Computed values

We ran PBE+D3(BJ) on MoSeTe in P2_1/m (biaxial ε_∥ = +0.8%, (001) plane) and found that its cell length a is 6.340 Å, its length of lattice vector b is 3.310 Å, its cell length c is 13.00 Å, its theoretical density is 7.469 g/cc, its average nearest-neighbor distance is 2.606 Å and its shortest Mo–neighbor distance in the first coordination shell is 2.499 Å.